| Crystal | System | Method | Remark | Surface energy [J/m²] |
|---|---|---|---|---|
| (0001) rh-In₂O₃ surface | thickness t = 9.7 Å | rVV10 | doubtful: it includes the strain energy of another functional's geometry | 1.47 |